{"compound": "Mg-Si co-doped h-BN-like AlN (16.7% Mg, 16.7% Si of cation sites), constrained to be planar", "system": "epitaxially strained to the (0001) plane of the wurtzite phase at +2% biaxial strain, single Al32Mg8Si8N48 SQS", "method": "r²SCAN+rVV10", "cell volume normalised by the number of cation sites [Å^3]": 18.88, "lattice constant ratio (c/a)": 1.357, "mean biaxial stress (tension positive) [GPa]": -18.5}
{"compound": "layered hexagonal (held flat) AlN with Mg on 4.17% of the cation sites and Ge on 4.17% of the cation sites", "system": "stress-free, one quasi-random Al44Mg2Ge2N48 cell", "method": "r²SCAN+rVV10", "cell volume normalised by the number of cation sites [Å^3]": 19.59, "lattice constant ratio (c/a)": 1.260}
{"compound": "vacancy-compensated Y-doped Pca2₁ HfO2, Y on 6.25% of cation sites and vacancies on 1.56% of O sites", "system": "(001) thin film, +2% epitaxial strain, one Hf30Y2O63 SQS supercell, lowest unconstrained path found for ferroelectric switching of 32 f.u.", "method": "r²SCAN+rVV10", "remark": "the saddle is unconfirmed", "V‡ per cation site [Å^3]": 34.75, "computed bandgap energy (at the transition state) [eV]": 4.04}
{"compound": "Mg-Zr co-doped h-BN-like AlN (8.33% Mg, 8.33% Zr of cation sites), constrained to be planar", "system": "epitaxially strained to the (0001) plane of the wurtzite phase at -3% biaxial strain, single Al40Mg4Zr4N48 SQS", "method": "r²SCAN+rVV10", "cell volume normalised by the number of cation sites [Å^3]": 19.37, "lattice constant ratio (c/a)": 1.532, "mean biaxial stress (tension positive) [GPa]": -49.1}
{"compound": "wurtzite Al0.67Sc0.33N alloyed with Zn and Hf at 8.33% and 8.33% of the cation sites, respectively", "system": "cell relaxed to zero stress, single Al24Sc16Hf4Zn4N48 SQS, lowest-energy polarization inversion path found with no imposed uniformity, 48 f.u.", "method": "r²SCAN+rVV10", "V‡ per cation site [Å^3]": 23.07, "c/a (TS)": 1.293, "computed bandgap energy (at the transition state) [eV]": 1.53}
{"compound": "vacancy-compensated Ba-doped Pca2₁ Hf0.5Zr0.5O2, Ba on 3.12% of cation sites and vacancies on 1.56% of O sites", "system": "(111) film, +2% biaxial strain, Zr16Hf15BaO63 SQS cell, homogeneous polarization switching with polar and spacer layers interchanged", "method": "r²SCAN+rVV10", "remark": "another path to the same state is lower", "V‡ per cation site [Å^3]": 36.00, "computed bandgap energy (at the transition state) [eV]": 4.37}
{"compound": "vacancy-compensated Mg-doped Pca2₁ HfO2, Mg on 6.25% of cation sites and vacancies on 3.12% of O sites", "system": "(111) film, 0% biaxial strain, Hf30Mg2O62 SQS cell, homogeneous polarization switching with polar and spacer layers interchanged", "method": "r²SCAN+rVV10", "remark": "the band's highest image may be no saddle; another path to the same state is lower", "V‡ per cation site [Å^3]": 34.33, "computed bandgap energy (at the transition state) [eV]": 4.30}
{"compound": "polar orthorhombic (Pca21) HfO2 with uncompensated vacancies on 3.12% of the O sites", "system": "(111) film at +2% biaxial strain, Hf32O62 cell, uniform polarization reversal with the polar and spacer layers swapping roles", "method": "r²SCAN+rVV10", "remark": "another path to the same state is lower", "V‡ per cation site [Å^3]": 35.19, "computed bandgap energy (at the transition state) [eV]": 1.75}
{"compound": "wurtzite AlN alloyed with Ca and Ti at 8.33% and 8.33% of the cation sites, respectively", "system": "(0001) thin film, -1% epitaxial strain, one Al40Ca4Ti4N48 SQS supercell, lowest unconstrained path found for ferroelectric switching of 48 f.u.", "method": "r²SCAN+rVV10", "V‡ per cation site [Å^3]": 22.15, "c/a (TS)": 1.639, "computed bandgap energy (at the transition state) [eV]": 1.97}
{"compound": "antipolar orthorhombic (Pbca) Hf0.5Zr0.5O2 with Mg on 6.25% of the cation sites and compensating vacancies on 3.12% of the O sites", "system": "clamped to the polar phase's (111) plane at -2% biaxial strain, in its own lowest orientation, one quasi-random Hf15Zr15Mg2O62 cell", "method": "r²SCAN+rVV10", "cell volume normalised by the number of cation sites [Å^3]": 32.52, "mean biaxial stress (tension positive) [GPa]": -7.1}
{"compound": "vacancy-compensated Eu-doped Pca2₁ ZrO2, Eu on 6.25% of cation sites and vacancies on 1.56% of O sites", "system": "fully relaxed, single Zr30Eu2O63 SQS", "method": "r²SCAN+rVV10", "cell volume normalised by the number of cation sites [Å^3]": 34.43, "d_polar, anion average, referenced to fluorite sites [Å]": 0.258}
{"compound": "yttrium- and chlorine-doped tetragonal ZrO2 (space group P42/nmc) with Y on 6.25% of the cation sites and Cl on 3.12% of the anion sites", "system": "fully relaxed, single Zr30Y2O62Cl2 SQS", "method": "r²SCAN+rVV10", "cell volume normalised by the number of cation sites [Å^3]": 34.90}